PbSnBi2 in P3m1, on the lattice of PbGeBi2
functional: PBE
mean nearest-neighbour distance: 3.143 Å
mean Sn-site bond distance (CN = 3): 3.116 Å

Ge6 Pb1 Si5 in No. 8
functional: r2SCAN
remark: doubtful: it includes the strain energy of another functional's geometry
enthalpy of formation: 0.10 eV atom⁻¹

LiF2H in R-3m, -1% biaxial strain in the (0001) plane
functional: PBE
perpendicular strain ε_⊥ along the (0001) normal: 0.279 %

Co3 Rh1 Si4 in No. 146, +1.6% biaxial strain in the (0001) plane
functional: MACE-MPA-0 (machine-learned potential)
mean atomic volume: 11.7 Å³ per atom

Pd4 Y3 in No. 148
functional: r2SCAN
near-Fermi-level density of states (DOS, window half-width ≈ 0.4 eV): 0.483 states/eV per atom

N3 Nb2 Si1 in No. 164
functional: r2SCAN
remark: doubtful: the k-mesh, or the interpolation on it, may be too coarse
near-Fermi-level density of states (DOS, window half-width ≈ 0.2 eV): 0.399 states/eV per atom

Ga1 In2 P3 in No. 44
functional: LDA
mean atomic volume: 23.1 Å³ per atom

Co1 Fe3 Li4 O8 in No. 166, -0.5% uniaxial strain along [0001]
functional: PET-OMat-S (machine-learned potential)
mean atomic volume: 9.1 Å³ per atom

C2 Ta1 W1 in No. 123, +2.4% biaxial strain in the (001) plane
functional: SevenNet-l3i5 (machine-learned potential)
remark: without LO-TO splitting
maximum zone-center phonon frequency (no LO-TO splitting): 461 cm^-1

ordered Si0.5Ge0.5 in No. 119, +1% uniaxial strain along [110]
functional: GFN1-xTB (tight binding)
theoretical band gap: 0.25 eV
experiment: Si0.5Ge0.5 (alloy, amorphous): optical gap 1.43 eV (film, hydrogenated a-Si,Ge:H, about 50 at.% Ge, magnetron sputtered, Tauc plot)

LaBiAl2O6 in I-42m, -1.5% uniaxial strain along [001]
functional: LAK
electron effective mass m*: 0.32 m0

4H-germanium in No. 194, +2% biaxial strain in the (0001) plane
functional: LDA
theoretical band gap: 0.00 eV

Ga1 N2 Y1 in No. 123
functional: PET-OMat-S (machine-learned potential)
mean atomic volume: 12.8 Å³ per atom

Ba2 Mo1 O6 Zn1 in No. 225, at 4 GPa
functional: PBE
remark: doubtful
lowest zone-center optical phonon frequency (negative if imaginary): 119.0 cm^-1

Au1 Cu1 Sn2 in No. 164
functional: PBEsol
mean atomic volume: 20.3 Å³ per atom

tungsten ditelluride, nanosheet, +2% biaxial strain in its plane
functional: PBEsol
VBM depth below vacuum: 4.83 eV

Sn2Si2CGe3 in Pm
functional: SevenNet-0 (machine-learned potential)
enthalpy of formation: 0.27 eV atom⁻¹

Cd2ZnCl6, sheet, +1.2% biaxial strain in its plane
functional: HSE06
E_vac − E_CBM: 3.00 eV

Se6 Sn1 Ta1 Ti1, nanosheet, on the lattice of TiSnTaS6
functional: r2SCAN
near-Fermi-level density of states (DOS, window half-width ≈ 0.2 eV): 0.227 states/eV per atom

Pd1 S2 Se2 W1 in No. 10
functional: LDA
enthalpy of formation: -0.43 eV atom⁻¹

AlB3N4 in Pm, +1.8% shear strain between [100] and [010]
functional: LDA
orientationally averaged effective hole mass (harmonic average): 0.969 m0

Ni3 Pd2 Pt1 Ru2 in No. 25
functional: PET-OMat-S (machine-learned potential)
bulk elastic modulus: 206 GPa

Cd1 S1 Sn1 Te1 in No. 156
functional: PET-MAD-S 1.6 (machine-learned potential)
mean atomic volume: 34.6 Å³ per atom

RuCo3Si4 in R3, +1% biaxial strain in the (0001) plane
functional: LDA
magnetic moment: 0.04 Bohr magnetons per atom

MgO in Fm-3m, +2.4% biaxial strain in the (111) plane, other dimensions held
functional: PBE
energy relative to the unstrained structure: 12.46 meV atom⁻¹
⟨σ_∥⟩ (tension positive): 8.612 GPa

ordered Ga0.75Al0.25P in No. 156, +2% uniaxial strain along [0001]
functional: LDA
electron effective mass m*: 0.28 m0

O6 Pb1 Sr1 Ti2 in No. 25, +4.5% shear strain between [001] and [100]
functional: PBEsol
lowest zone-center optical phonon frequency (negative if imaginary): 64.25 cm^-1
average ε_∞: 6.537
polarization-averaged long-wavelength refractive index: 2.557
experiment: Pb0.5Sr0.5TiO3 (alloy): refractive index 2.27 (film, at 532 nm)

Se4 Sn1 V1, nanosheet, -2% uniaxial strain along a shortest lattice vector
functional: PBEsol
transverse in-plane strain ε_trans: 0.673 %

Ag1 Al2 Cu1 in No. 187, -0.5% biaxial strain in the (0001) plane
functional: PET-MAD-S 1.6 (machine-learned potential)
energy relative to the unstrained structure: 0.402 meV atom⁻¹
⟨σ_∥⟩ (tension positive): -0.878 GPa

Al1 Ga1 S3 in No. 167
functional: MACE-MPA-0 (machine-learned potential)
enthalpy of formation: -0.69 eV atom⁻¹

Nb1 O4 W1 in No. 65, +0.8% biaxial strain in the (001) plane
functional: AM05
energy relative to the unstrained structure: 2.544 meV atom⁻¹
⟨σ_∥⟩ (tension positive): 4.381 GPa

Ag2GaVTe4 in I-4
functional: LDA
maximum site-projected spin moment: 1.720 μB